{"formula": "reaction TiCpCl2* → TiCpCl* + Cl* on Si-terminated C49-TiSi2(021) (axes a < c < b)", "xc": "rev-vdW-DF2", "remark": "this method puts whole depositions too far uphill; the surface itself rearranges", "reaction energy (each species adsorbed separately) [eV]": -0.10}